Simulation summary

## RuCoGe2Si2 [#166]
GGA-PBEsol results
volume per atom: 14.5 A^3/atom

## WPd2Ni2 [#12]
MACE-MPA-0 (machine-learned potential) results
lowest optical phonon frequency at Γ (imaginary shown as negative): 106.7 1/cm

## Sn2H2Cl4 [#14], at 2 gigapascals
rVV10 results
volume per atom: 21.7 A^3/atom

## CsMgIrCl6 [#149]
SCAN+rVV10 results
median energy of optical transitions: 9.773 eV

## CdPbSeTe [#129], at 4 gigapascals
MACE-MPA-0 (machine-learned potential) results
volume per atom: 28.0 A^3/atom

## BeHg3Se2Te2 [#25]
PET-MAD-S 1.6 (machine-learned potential) results
bulk modulus B: 47 GPa

## Sc2OS2 [P4/nmm]
r²SCAN results
calculated band gap Eg: 0.00 eV

## MgGeAs2 [#115]
GGA-PBEsol results
formation energy per atom: -0.17 eV per atom